Q: What does r²SCAN-L give for ordered Mg0.75Zn0.25S (Cmmm)?
A: The E_f is -1.37 eV/atom.

Q: What does PET-OMat-S (machine-learned potential) give for V6Al2C (Immm) (remark: doubtful)?
A: The frequency of the lowest Γ-point optical mode (negative values denote imaginary frequencies) is 107.2 cm-1.

Q: What does r²SCAN+D3(BJ)-ATM give for MgAgAs-type TiPtGe ([110] axis strained uniaxially by +1.5%) (remark: without LO-TO splitting)?
A: The highest-frequency Γ mode without LO–TO splitting is 253 cm-1.

Task: estimate the OFR2 result for Na4H2O2BrCl (Pm).
Answer: cell volume per atom 15.3 Å3/atom

Q: What does DFT (PBEsol) give for AlBN2 (R3m) (under 3 GPa)?
A: The frequency of the lowest Γ-point optical mode (negative values denote imaginary frequencies) is 301.6 cm-1, the ⟨ε∞⟩ is 4.817, the orientationally averaged refractive index in the long-wavelength limit is 2.195 and the optical anisotropy Δn (ne − no) is -0.010.

Q: What does HSE06 hybrid DFT give for AuSnAs (P3m1) (remark: doubtful)?
A: The average electron speed at the Fermi level is 10.15 10⁵ m/s.

Q: What does HSE06 hybrid DFT give for ordered PbHgSe0.5Te1.5 (R-3m)?
A: The calculated band-gap energy is 0.00 eV.

Q: What does HSE06 hybrid DFT give for Hf2CuSn (P4/mmm)?
A: The compression modulus is 116 GPa.